DFT results

* TiIn₃ (space group I4/mmm), (100) surface, 8.3 Å film: HISS calculated Eg 0.00 eV
* Pb₃CdS₄ (space group Imm2), (100) surface, 4.1 Å film: HSE12+SOC calculated Eg 2.92 eV
* Sr2La2O5 (space group Cmce), (001) surface, 10.2 Å film: hybrid DFT (HSE06) calculated Eg 3.62 eV
* CoPd₄Pt₄ (space group Cm): DFT (r2SCAN) calculated Eg 0.00 eV
* Co4PtNi (space group P6/mmm): PBEsol+DMFT calculated Eg 0.00 eV
* LaAlGe₂ (space group Cmcm), (001) surface, 4.7 Å film: hybrid DFT (HSE06) calculated Eg 0.00 eV
* NpTe (space group Pm3̄m): rVV10 calculated Eg 0.00 eV
* Ba2HfOS3 (space group Immm), (010) surface, 7.5 Å film: DFT (r2SCAN) calculated Eg 1.50 eV